crystal; symmetry; functional; result
Ba2ScHfSe6; Fm-3m; r2SCAN+rVV10; "stiffness coefficient c11 124 GPa; stiffness coefficient c12 31.1 GPa; stiffness coefficient c44 22.2 GPa"
V4GeC2As; P-6m2, hexagonal; DFT (r2SCAN); "stiffness coefficient c11 306 GPa; stiffness coefficient c12 130 GPa; stiffness coefficient c13 165 GPa; stiffness coefficient c33 298 GPa; stiffness coefficient c44 164 GPa"